First-principles data

1. tetragonal In₄As₂PSb (I4̄): GGA-PBEsol lowest optical phonon at the zone centre (negative if imaginary) 47.23 cm⁻¹
2. cubic LiRh₂Al (Fm3̄m): LDA lowest optical phonon at the zone centre (negative if imaginary) 174.2 cm⁻¹